Simulation summary

- orthorhombic La₃Pd₂Ge₂ (Immm): DFT-r2SCAN mean atomic volume 26 Å³/atom
- monoclinic SiBrCl₂ (P2₁/c): rev-vdW-DF2 net magnetization 0.0 μB/atom
- orthorhombic Ag₂HfS₃ (Cmce): derived from r2SCAN and from the RPA on formation and cohesion (on r2SCAN's orbitals) ΔEf(RPA) − ΔEf(DFT) 0.057 eV per atom
- thortveitite-type Mg₂As₂O₇: DFT-r2SCAN net magnetization 0.0 μB/atom